vdW-DF-cx predicts that Ni3W (P63/mmc) has a density of states N(E) averaged over approximately EF ± 0.2 eV of 0.950 states/eV per atom.

HSE03 gives a thin (100)-oriented layer of Ni3Pt4W2 (about 8 Å thick (on the ordered crystal's own axes), with Pd for the outermost Ni) a density of states N(E) averaged over approximately EF ± 0.2 eV of 0.522 states/eV per atom.